Computed values

WC predicts that a (010)-oriented surface of BiSe3Sn [P21/m, No. 11] (8.1 Å thick layer) has an ionization energy of 4.78 eV. LDA gives a (100)-oriented surface of Ca3N2 [C2/m, No. 12] (12.1 Å thick layer) an ionization energy of 2.83 eV. rev-vdW-DF2 gives a 2D form of BiBrSe [P63mc, No. 186] (4 layers thick) (remark: doubtful) an ionization energy of 6.68 eV. HSE06 gives the (010) surface of Zr2NiS4 [Cm] (9.1 Å film) an ionization energy of 5.25 eV. mBEEF gives the (11-20) surface of YTlSeTe [P-6m2] (6.3 Å film) an ionization energy of 4.67 eV. HLE16 gives a (110)-oriented surface of HfS [I41md, No. 109] (8.3 Å thick layer) an ionization energy of 3.46 eV. optB88-vdW predicts that a (11-20)-oriented surface of La2MgO6Sn [R-3, No. 148] (5.7 Å thick layer) has an ionization energy of 5.81 eV. PBEsol predicts that a 2D form of Hf3S5Se3Ti has an ionization energy of 5.71 eV. HSE12 predicts that a (010)-oriented surface of Ag3LiO6Ru2 [C2/m, No. 12] (4.4 Å thick layer) (remark: doubtful: this k-mesh is coarse for a metal) has an ionization energy of 5.89 eV. HSE06 predicts that a (100)-oriented surface of BGeNaO4 [I-4, No. 82] (7.2 Å thick layer) has an ionization energy of 6.08 eV. HISS predicts that a neutral W vacancy (12-fold site) in a sheet of WSTe (36-atom cell) has an ionization energy of 5.37 eV. PBEsol predicts that the (110) surface of Pb2Sn4S3Se3 [P2/m] (7.2 Å film) has an ionization energy of 4.92 eV. WC predicts that a (110)-oriented surface of HgSSeZn [P2221, No. 17] (8.1 Å thick layer) has an ionization energy of 5.68 eV. HSEsol gives a (010)-oriented surface of Mn2O8WZr [Cmmm, No. 65] (10.5 Å thick layer) (remark: not the ground state) an ionization energy of 7.68 eV. HSE06 gives the (100) surface of Cd2Hg2ZnTe5 [I-4m2] (4.5 Å film) an ionization energy of 5.57 eV. LDA gives a 2D form of S5Se5Sn4Ti an ionization energy of 6.00 eV. HISS gives a (101)-oriented surface of CuOSSc [P4/nmm, No. 129] (16.5 Å thick layer) an ionization energy of 5.37 eV. r²SCAN gives the (110) surface of Cu2CdSiS2Te2 [Fmm2] (11.5 Å film) an ionization energy of 5.41 eV. HSE06 gives a (001)-oriented surface of aragonite CCaO3 (4.0 Å thick layer) an ionization energy of 6.58 eV. r2SCAN+D4 predicts that a (100)-oriented surface of AgInS2 [Pmn21, No. 31] (10.3 Å thick layer) has an ionization energy of 5.75 eV. HSE06 gives a (10-10)-oriented surface of NiO3Sr [P63mc, No. 186] (18.5 Å thick layer) an ionization energy of 5.46 eV. TASK gives a sheet of LaH2Cl [R-3m] (3 layers) an ionization energy of 6.51 eV. r²SCAN predicts that a (100)-oriented surface of H4PdRb2 [P42/mnm, No. 136] (14.5 Å thick layer) has an ionization energy of 4.52 eV. optB88-vdW predicts that a (11-20)-oriented surface of ClCs3F2 [P-3m1, No. 164] (11.0 Å thick layer) has an ionization energy of 5.16 eV.